O dangling bond (backed by one Ge) with added H near the interface of GeO2 on Ge(111), z = 5.3 Å into amorphous GeO₂, with z = 0 at interface 2 by r²SCAN (remark: one site in one model; a lower structure may be missing; not checked against measurements) → passivation energy relative to H₂ molecules (negative if exothermic) with the Fermi level at Ge midgap -1.99 eV
normal Si–Si bond plus 2 extra H atoms near the interface of SiO₂ with Si₀.₅Ge₀.₅(001) pseudomorphically strained to Si, 1.6 Å from interface 1 on the Si₀.₅Ge₀.₅ side by HISS (remark: one site in one model; includes a wider rearrangement of the stack; its depth differs with its charge; not checked against measurements) → E_pass (vs. H₂ molecules, E_F at Si₀.₅Ge₀.₅ midgap, exothermic if negative) 0.01 eV
an N vacancy with added H near the interface of SiO2 on the polar faces of GaN, 3.9 Å into the GaN from interface 1, the Ga face, (0001), of GaN against SiO2 by HISS (remark: one site in one model; the passivant doesn't stay bonded at the defect; not checked against measurements) → E_pass (vs. H₂ molecules, E_F at GaN midgap, exothermic if negative) -0.02 eV
C_O-H complex near the a-HfO₂/a-InGaZnO₄ interface, z = 6.7 Å into amorphous InGaZnO₄, with z = 0 at interface 1 by HISS (remark: one site in one model; includes a wider rearrangement of the stack; an unsure charge correction; the passivant doesn't stay bonded at the defect; a nearby site is lower; a lower state of another sort isn't counted; not checked against measurements) → E_reaction (passivation, H₂ reservoir) at E_F = E_midgap of amorphous InGaZnO₄, negative for exothermic -0.96 eV
H-decorated As_Si near the interface of a HfO₂/SiO₂ stack on Si₀.₇₅Ge₀.₂₅(001) strained to the Si lattice, 3.1 Å deep in Si₀.₇₅Ge₀.₂₅, from interface 1 at its top (001) face bordering SiO₂ by HISS (remark: one site in one model; the passivant doesn't stay bonded at the defect; not checked against measurements) → E_pass (vs. H₂ molecules, E_F at Si₀.₇₅Ge₀.₂₅ midgap, exothermic if negative) 0.87 eV
V_O–2H complex near the a-HfO₂/monolayer WS₂ interface, z = 1.1 Å into amorphous HfO₂, with z = 0 at interface 1 by r2SCAN+rVV10 (remark: one site in one model; the defect moves or rebonds away from this site; a lower structure may be missing; the passivant doesn't stay bonded at the defect; not checked against measurements) → energy of the passivation reaction with H₂ molecules as the atom reservoir, Fermi level at the mid-gap of monolayer WS₂, exothermic < 0 -0.87 eV
V_N carrying 2 extra H atoms near the Si₃N₄ interface with the polar faces of GaN, 1.4 Å into the GaN from its (0001) gallium-face interface with Si₃N₄ (interface 1) by r²SCAN (remark: one site in one model; the passivant doesn't stay bonded at the defect; its depth differs with its charge; not checked against measurements) → E_pass (vs. H₂ molecules, E_F at GaN midgap, exothermic if negative) -0.11 eV
O on N's site with added H near the interface of Al2SiO5 on GaN(0001), 4.1 Å into the GaN from its (0001) gallium-face interface with Al₂SiO₅ (interface 1) by r²SCAN (remark: one site in one model; its depth differs with its charge; not checked against measurements) → E_pass (vs. H₂ molecules, E_F at GaN midgap, exothermic if negative) 0.85 eV
near-interface C dangling bond (three C–Si back bonds) in model 2 of polar-face 4H-SiC/SiO₂ after H addition, 0.9 Å deep in 4H-SiC, interface 2, C-face (0001̄) 4H-SiC/SiO₂ by r²SCAN (remark: one site in one model; a lower structure may be missing; the same calculation in HSE06 missed its lab check) → energy change on passivation with the atomic chemical potential set by H₂ molecules and the Fermi level at the center of the 4H-SiC bandgap (negative if energy is released) -2.15 eV
oxygen vacancy with incorporated hydrogen near the interface between amorphous Al₂O₃ and the amorphous InGaZnO₄ beneath it, z = 0.4 Å into amorphous Al₂O₃, with z = 0 at interface 2 by HISS (remark: one site in one model; the defect moves or rebonds away from this site; an unsure charge correction; a lower structure may be missing; the passivant doesn't stay bonded at the defect; its depth differs with its charge; not checked against measurements) → E_reaction (passivation, H₂ reservoir) at E_F = E_midgap of amorphous InGaZnO₄, negative for exothermic -2.13 eV
SiO2 on Si(001), Si dangling bond (backed by three Si, a centre of the Pb family) with added H near the interface, 1.0 Å into the Si from interface 1 by HISS (remark: one site in one model; a lower structure may be missing; the same calculation in HSE06 missed its lab check) → passivation energy relative to H₂ molecules (negative if exothermic) with the Fermi level at Si midgap -1.28 eV
a Ge vacancy with added 4 H near the interface of pseudomorphic Si0.5Ge0.5 on Si(001), 3.5 Å into the Si0.5Ge0.5 from interface 1 by HSE06 (remark: one site in one model; not checked against measurements) → E_pass (vs. H₂ molecules, E_F at Si₀.₅Ge₀.₅ midgap, exothermic if negative) -1.81 eV